Compound, System, Theory, ∫(ρ↑ − ρ↓) dV over the atom's Voronoi cell [electrons]
diamond cubic Si, "interstitial Zr (Zrᵢ), charge +2, spin 1, about C3v symmetry, nucleus: Si with 4 Si at 2.35 to 2.36 Å, 4.54 Å from the atom with the most spin, mean of 6 alike", r²SCAN on HSE06 geometries, 0.008